Calculated properties

HgGa4As4Se in R3m, at 300 K; r²SCAN+rVV10; median speed (heat carriers along the best direction): 1.5 km/s; median lifetime (heat carriers along the best direction): 9.8 ps